| Compound | Theory | Remark | Gibbs free energy change on adsorption (harmonic) at 200 °C and 10 Pa [eV] | Gibbs free energy change on adsorption (harmonic) at 300 °C and 10 Pa [eV] | Gibbs free energy change on adsorption (harmonic) at 400 °C and 10 Pa [eV] |
|---|---|---|---|---|---|
| SiH₃F(ads) on Mo(111) | rev-vdW-DF2 | this method missed its lab check on binding energies; some starts fell apart, so it may be short-lived | -0.36 | -0.12 | 0.12 |
| SiBr3I adsorbed on Si-terminated tetragonal MoSi2(112) | r2SCAN+rVV10//rev-vdW-DF2 | the same calculation in rev-vdW-DF2 missed its lab check on binding energies; an adsorbate has partly split | 0.38 | 0.63 | 0.87 |